First-principles data

Task: estimate the r²SCAN with HSE06 band edges result for a Dy-on-Bi substitution ($\mathrm{Dy_{Bi}}$) in AgBi$_{2}$InS$_{5}$ in Cmc2$_{1}$ (site 4a at 0 0.35 0.28, in the growth that favours it most) (remark: further charges may be stable).
Answer: formation energy (E$_{F}$ = E$_{g}$/2) 0.59 eV